With r²SCAN, we obtain for tetragonal Pd$_{2}$Rh$_{2}$SbAs [P4mm, #99] (remark: elastically unstable) a density of 10.3 g/cm³.

Calculations on orthorhombic InRb$_{2}$P [Amm2, #38] with r2SCAN+rVV10 yield an energy above hull of 64 meV/atom, a cohesive energy of 2.34 eV/atom and a density of 3.55 g/cm³.